Computed values

crystal & symmetry & case & theory & remark & result \\
\hline
Al vacancy near the interface of SiO$_2$ on polar Al$_{0.25}$Ga$_{0.75}$N surfaces & - & 1.4 Å into the Al0.25Ga0.75N from interface 2, the N face, (000-1), of Al0.25Ga0.75N against SiO2, at a site bonded to 4 N, Fermi level at the VBM of Al0.25Ga0.75N, against fcc Al & HSE06 & one site in one model; a hybrid's energy for a metal is a doubtful reference; not checked against measurements & defect formation energy in charge state -1 10.78 eV; defect formation energy in charge state -2 12.89 eV; defect formation energy in charge state -3 15.88 eV \\
low-density non-crystalline InGaZnO$_4$ (mass density 5.24 g/cm³) & - & O atom (bonded to 2 In and 2 Zn; 3.73 Å from the defect) at interstitial H (charge +1; as a hydroxyl; nearest metals Zn at 2.5 Å, In at 2.7 Å, Zn at 3.0 Å, Zn at 3.1 Å and Ga at 3.4 Å) & HSE06 on r²SCAN geometries & such values missed their lab check; a learned potential made the glass; includes a lasting rearrangement of the glass & ¹⁷O quadrupole coupling C_Q (eQV_zz/h) 2.17 MHz \\
C & Fd-3m & substitutional Se, charge +1, spin 1/2, about Cs symmetry, nucleus: C with 4 C at 1.52 to 1.57 Å, 2.45 Å from the atom with the most spin, mean of 2 alike & HSE06 & - & principal ¹³C hyperfine coupling constant of smallest magnitude 46.0 MHz; intermediate-magnitude principal value of the ¹³C hyperfine tensor 46.3 MHz; principal ¹³C hyperfine coupling constant of largest magnitude 48.6 MHz; core spin-polarisation contribution to the ¹³C Fermi contact term 1.91 MHz \\
N interstitial at the (011) twin boundary of MnP-type NiSi & - & 1.51 solute atoms/nm² & RPBE & not checked against measurements & energy of segregation from the same kind of site in bulk NiSi to the most stable site (negative if bound) -0.42 eV \\
clean (001) surface of monoclinic WO$_3$ & - & ordered monolayer of the phosphonic acid C11H26NO3P (R-PO(OH)2 → RPO3H* + H*, R = 11-aminoundecyl, H* on a surface anion), packing density 3.69 molecules/nm², 2 per supercell & rev-vdW-DF2 & protons moved, so the layer isn't quite the equation's product & N$_{gauche}$ in the tails 0 per cell; average number of bonds to the surface 1 per molecule; average length of the bonds between the molecule's oxygen and surface tungsten 2.21 Å \\
bixbyite In$_2$O$_3$ & - & Zr on the In site adjacent to N on the O site, energetically preferred configuration in each charge state & DD-r²SCAN & the pair may not be bound; not checked against measurements & lowest diagonal component of the elastic dipole tensor in its principal axes, for charge state +2 and a Fermi level at the valence band edge (positive if it swells the crystal) 0.6 eV; intermediate principal value of the elastic dipole tensor (positive = expansive) for charge state +2, Fermi level at the VBM 5.2 eV; maximum eigenvalue of the elastic dipole tensor P$_{ij}$ for q = +2 and E$_F$ = E$_{VBM}$ (positive = expansive) 9.5 eV \\
Ru$_2$Al$_3$ & I4/mmm & B interstitial, P_B$_2$H$_6$ = P_H$_2$ = 1 bar, solid solution only, compounds not considered & PBEsol on rescaled r²SCAN geometries & not checked against measurements; beyond the dilute limit, so only a formal value & base-10 logarithm of the solid solubility of boron at 400 °C in atoms per matrix atom -1.3; base-10 logarithm of the solid solubility of boron at 800 °C in atoms per matrix atom 1.0 \\
gaseous Sc(NMe2)2(OH) & - & name: bis(dimethylamido)(hydroxo)scandium & binary-encounter-Bethe (BEB) theory on Hartree-Fock orbitals with an ωB97M-V threshold & not checked against measurements & peak electron-impact total ionization cross section (TICS) 21.1 Å²; electron energy at the ionization cross section maximum 78 eV \\
otherwise H-passivated Si(001)-2×1 surface with rebonded SB steps & - & reaction GeCl4(g) → GeCl3* + Cl* (dissociative adsorption) at the two atoms of the upper terrace's last dimer (bare Si and bare Si), surface supercell of 4.73 nm² & RPBE//r²SCAN+rVV10 & r2SCAN+rVV10 missed its lab check on barriers & activation barrier relative to the adsorbed state 0.17 eV; transition-state energy relative to the separated reactants 0.43 eV; barrier for the reverse reaction 2.70 eV; maximum uphill energy along the reaction pathway, from any state to any later one 0.43 eV \\
amorphous In-Ga-Zn-O (In:Ga:Zn = 1:1:2) & - & O atom (bonded to 2 In and 2 Zn; 3.26 Å from the defect) at an O vacancy (charge 0; the missing O was bonded to 2 In and 1 Ga; nearest metals Ga at 1.5 Å, In at 1.7 Å, In at 2.2 Å, Ga at 3.3 Å and Ga at 3.5 Å) & r2SCAN & such values missed their lab check; a learned potential made the glass & ¹⁷O quadrupole coupling C_Q (eQV_zz/h) 2.01 MHz; EFG tensor asymmetry 0.79 \\
shorted capacitor of wurtzite Al0.67Sc0.33N (0001) on Pt(111) and under Ti(0001) & - & 8 cation planes thick, ordered alloy with zigzag chains of the rarer cation, fcc Pt and hcp Ti strained to fit the film, single domain, polarized toward the top interface & HSE06 band edges on the r²SCAN+rVV10 line-up & this method missed its lab check; an electrode reconstructed; an interface reacted & conduction-band offset from the electrode Fermi level (P away from the interface) 1.84 eV; n-type SBH (polarization into the interface) 1.22 eV; φ$_{Bp}$ at the interface where P points from the electrode into the film 2.05 eV; depth of the valence-band maximum below the electrode Fermi level (P toward the interface) 2.67 eV \\
Ag atom dissolved interstitially in amorphous Si$_3$N$_4$ & - & Fermi level in the centre of the gap & PBEsol on r²SCAN geometries & not checked against measurements; a learned potential made the glass; the guest binds to a flaw of the glass in some cells & ground-state charge state 1 e \\
solid Co(C12H28NSi2)2 (C12H28NSi2 has SMILES CC(C)(C)C(=C[Si](C)(C)C)[N-][Si](C)(C)C) & - & molecular crystal, space group C2/c, 2 formula units per primitive cell & rev-vdW-DF2 & this method missed its lab check on differences between like compounds; this functional's sublimation energies depend on the pseudopotentials & electronic sublimation energy (no vibrational corrections) 146.2 kJ/mol; ΔH$_{sub}$(298 K) estimated as ΔE$_{static}$ − 2RT 141.3 kJ/mol; E(unrelaxed isolated molecule) − E(crystal per molecule) 153.5 kJ/mol; ΔE$_{intra}$ (crystal conformation → relaxed gas-phase conformation) -7.3 kJ/mol \\
clean copper (100) surface & - & reaction N2H4 → NH2* + NH2* (dissociative adsorption), surface supercell of 1.01 nm² & r²SCAN+rVV10 & - & ΔE$_{ZPE}$ of the intrinsic activation barrier (adsorbed state → TS) -0.16 eV; zero-point energy correction to the transition-state energy relative to the separated reactants -0.09 eV; zero-point vibrational contribution to ΔE$_{ads}$ in the pre-reaction state 0.07 eV; zero-point energy correction to the reaction energy from the separated reactants to the product -0.04 eV \\
rutile GeO2 (P42/mnm) with Sn on 4.17% of the Ge sites (1.5×10²¹ cm⁻³) & - & periodic array of neutral dopants, at the undoped r2SCAN lattice, no spin-orbit coupling & LAK on r²SCAN geometries & not checked against measurements & number of mobile carriers per dopant in the bands of the host 0.00 \\
amorphous In-Ga-Zn-O (In:Ga:Zn = 1:3:6) & - & O atom (neighbours Zn at 1.95 Å (which has 4 O), Ga at 1.96 Å (3 O), Zn at 1.98 Å (4 O), In at 2.21 Å (5 O); 3.21 Å from the defect) at an O vacancy (charge 0; the missing O was bonded to 1 Ga and 2 Zn; nearest metals Zn at 1.3 Å, Ga at 1.6 Å, Ga at 2.8 Å, Zn at 2.9 Å and Zn at 3.4 Å) & r2SCAN & not checked against measurements; a learned potential made the glass; with the core hole its sign may differ & initial-state O 1s core-level binding energy shift relative to the O average in the defect-free film 0.19 eV; initial-state O 1s core-level binding energy shift relative to the same atom in the defect-free structure 0.54 eV \\
aqueous oxidation of the Ge-Ge bond of Ge(OGeH3)3-GeH3 (a cluster model of germanium under its native oxide) by H2O2 & - & stepwise oxidation mechanism, 3 additional explicit waters, etchant concentration 1 mol/L & LC-ωPBE-D3(BJ)/SMD//B3LYP-D4 & this method missed its lab check; ωB97M-V's barriers for Ge and SiGe are far above those from measured etch rates & largest free energy barrier at 25 °C measured from the reactants or any preceding minimum 142.4 kJ/mol; log10 of the Eyring rate constant per bond (s⁻¹) at 25 °C and 1 M etchant -12.2 \\
4H-SiC (0001) bearing a single OH on each uppermost Si atom & - & ordered monolayer of the silanetriol C6H3F5O3Si (O-H* + R-Si(OH)3 → O-Si(OH)2R* + H2O, R = pentafluorophenyl), packing density 3.49 molecules/nm², 2 per supercell & rev-vdW-DF2 & on the hexagonally stacked one of this polytype's two terraces; the silanes aren't cross-linked & average number of bonds to the surface 1 per molecule; average length of the bonds between the molecule's silicon and surface oxygen 1.65 Å \\
gaseous OsOCl3 & - & name: trichlorooxoosmium & G0W0@ωB97X-D3(BJ)//ωB97X-D3(BJ) & not checked against measurements & binding energy of the occupied level numbered 1 from the HOMO, degenerate sets counted once 9.4 eV; binding energy of the occupied level numbered 2 from the HOMO, degenerate sets counted once 9.7 eV; binding energy of the occupied level numbered 3 from the HOMO, degenerate sets counted once 11.8 eV; binding energy of the occupied level numbered 4 from the HOMO, degenerate sets counted once 12.0 eV; binding energy of the occupied level numbered 5 from the HOMO, degenerate sets counted once 12.4 eV; binding energy of the occupied level numbered 6 from the HOMO, degenerate sets counted once 13.0 eV \\
the reaction Ir(EtCp)(cod)* + O* → Ir(cyclo[CCH2CH2CHCHCH2CH2CH])(EtCp)* + OH* on Ir(100) & - & cod: 1,5-cyclooctadiene & optB88-vdW//rev-vdW-DF2 & this method puts whole depositions too far uphill; an adsorbate's ring lies on the surface, and has nearly left its metal & ΔE of reaction with adsorbates at infinite separation -3.29 eV \\
bare Pd(111) slab & - & Cl atom (in Cl3Si; bonded to Si; one of 2 alike) of reacted SiCl4 (split into Cl3Si (on Pd) and Cl (on Pd)), adsorbate coverage of 0.95 per nm² & RPBE ΔSCF on r²SCAN+rVV10 geometries & its lab check passed, but had no case like this; other products may be lower & E$_B$(Cl 2p3/2) (E$_F$ = 0, calibrated to one experimental line) 198.31 eV \\
β-Si$_3$N$_4$(0001) (NH$_2$: 6.0 nm⁻², NH: 6.0 nm⁻²) & - & etch step (*N)2(*NH)Si(CH3) + HF(g) + H2O(g) → (*N)2SiF(CH3)···*NH2 + H2O(g) (HF adding across the Si-N back bond (to *NH), with H2O as the proton's relay), in-plane cell area of 1.50 nm² & transition-state theory on HSE06-D3(BJ)//r²SCAN+rVV10 & r2SCAN+rVV10 missed its lab check on barriers; a proton is already shared or passed in the adsorbed state; the products lie above the transition state & log₁₀ of the surface reaction rate constant k (s⁻¹) from the adsorbed state at 25 °C -12.6; log₁₀ of the surface reaction rate constant k (s⁻¹) from the adsorbed state at 250 °C -2.2; log₁₀ of the surface reaction rate constant k (s⁻¹) from the adsorbed state at 600 °C 3.3 \\
amorphous ternary oxide containing gallium and zinc in a mole ratio of 1 to 1 & - & O atom (bonded to 2 Ga and 1 Zn; 2.80 Å from the defect) at an O vacancy holding two H (charge 0; as two H on metals; the missing O was bonded to 2 Ga and 1 Zn; nearest metals Ga at 1.7 Å, Ga at 2.0 Å, Zn at 2.4 Å, Zn at 3.0 Å and Zn at 3.3 Å) & LAK on r²SCAN geometries & such values missed their lab check; a learned potential made the glass & ¹⁷O quadrupole coupling C_Q (eQV_zz/h) 4.91 MHz \\
one magnesium atom incorporated substitutionally on the titanium sublattice 4.5 Å beneath the C49-TiSi$_2$(021) surface terminated by silicon & - & setting with a < c < b & RPBE on rescaled rev-vdW-DF2 geometries & the same calculation in rev-vdW-DF2 missed its lab check on pure metals; the real surface would probably be partly covered by its own adatoms & E$_f$(Mg_Ti) with respect to solid Mg and Ti 2.81 eV \\
MgZn$_3$Se$_4$ & P-43m & Sn on the Zn site, atomically ordered alloy & r2SCAN & - & unpaired electron count at charge +2 0.0; unpaired electron count at charge +1 1; unpaired electron count at charge 0 0.0; local magnetic moment on the Sn atom in charge state +1, within its PAW sphere 0.17 μB \\
TaC & Fm-3m & freestanding (111) thin film (t = 0.64 nm), thickness 5 atomic layers, two Ta-terminated surfaces, T = 300 K, I ∥ [10-1] & PBEsol on rescaled r²SCAN geometries & not checked against measurements & Sharvin conductance per width G$_{Sh}$/W at a Fermi-level offset of -0.2 eV 9.67 G₀/nm; Sharvin conductance per width G$_{Sh}$/W at a Fermi-level offset of -0.1 eV 9.70 G₀/nm; Sharvin conductance per width G$_{Sh}$/W at a Fermi-level offset of +0.1 eV 6.19 G₀/nm; Sharvin conductance per width G$_{Sh}$/W at a Fermi-level offset of +0.2 eV 5.87 G₀/nm \\
amorphous In-Zn oxide (In:Zn = 1:5) & - & Zn atom (bonded to 4 O; to 5 O without the defect; 2.55 Å from the defect) at an O vacancy holding one H (charge +1; as H on metal; the missing O was bonded to 4 Zn; nearest metals Zn at 1.9 Å, Zn at 2.0 Å, Zn at 2.0 Å, Zn at 2.6 Å and In at 3.0 Å) & LAK on r²SCAN geometries & such values missed their lab check; a learned potential made the glass & ⁶⁷Zn C_Q -19.6 MHz \\
hydroxylated monoclinic HfO2(-111), with 2.3 terminal OH and 2.3 bridging OH per nm² & - & surface Hf atom (bonded to 6 O, and to N of the adsorbate; 1.5 Å below the adsorbate-free surface's top heavy atom; one of 2 alike) beside intact adsorbed Mo(NtBu)2(NMe2)2, coverage 0.57 per nm² & r²SCAN ΔSCF on r²SCAN+rVV10 geometries & its lab check passed, but had no case like this; less sure for a transition metal in a compound & Hf 4f7/2 chemical shift referenced to the substrate's own Hf 4f7/2 line -0.07 eV; Hf 4f7/2 CLS in the initial-state approximation, relative to the substrate peak -0.06 eV; final-state term of ΔE$_B$(Hf 4f7/2) relative to the substrate peak -0.01 eV \\
hexagonal La2O3 & P-3m1 & Ge on La's site next to interstitial H, charge +2, atom: O with 1 H at 0.98 Å, 5 La at 2.55 to 2.86 Å and 1 O at 2.80 Å, 1.0 Å from the defect & r²SCAN ΔSCF & such values missed their lab check & O 1s core-level shift relative to the same site in the perfect crystal 2.63 eV; ΔE$_B$(O 1s) relative to the perfect-crystal O site average 2.36 eV; initial-state component of the oxygen 1s XPS chemical shift, referenced to the same crystallographic site in the defect-free host 1.57 eV; core-hole screening component of the oxygen 1s XPS chemical shift vs. the same crystallographic site in the defect-free crystal 1.06 eV \\
the reaction HBr* → Br* + H* on Mo(321) precovered with 7.2 Br per nm² & - & 1.11 nm² cell & optB88-vdW//rev-vdW-DF2 & the same calculation in rev-vdW-DF2 missed its lab check on clean surfaces' barriers; the saddle is mainly another motion than the bond's breaking; the clean surface's value is doubtful & transition-state destabilization relative to the clean surface, both energies referenced to the gas (positive = less stable) 0.33 eV \\
clean Si-Co-Si trilayer-terminated CoSi$_2$(111) & - & C atom (in CH3In; bonded to 3 H and In) of reacted InMe3 (split into CH3In (on Co and Si), CH3 (on Co and Si) and CH3 (on Si)), adsorbate coverage of 0.91 per nm² & RPBE ΔSCF on r²SCAN+rVV10 geometries & not checked against measurements; other products may be lower & chemical shift ΔE$_b$ of the C 1s core level, vacuum-referenced by adding the adsorbate-free surface's work function, relative to C bound to 3 H and In in an isolated In(CH3)3 molecule -0.59 eV \\
amorphous ternary oxide containing gallium and zinc in a mole ratio of 5 to 1 & - & O atom (bonded to 1 Ga and 2 Zn; 3.99 Å from the defect) at interstitial H (charge +1; as a hydroxyl; nearest metals Ga at 2.4 Å, Ga at 2.5 Å, Ga at 2.5 Å, Zn at 3.0 Å and Ga at 3.1 Å) & LAK on r²SCAN geometries & such values missed their lab check; a learned potential made the glass & ¹⁷O quadrupole coupling C_Q (eQV_zz/h) 4.44 MHz \\